{"formula": "HgMg3Te4", "sg": "P-43m", "xc": "r2SCAN meta-GGA", "vL (polycrystal) [km s⁻¹]": 3.444, "transverse acoustic velocity vT in polycrystalline form [km s⁻¹]": 1.693, "elastic Debye temperature θD [K]": 174.5}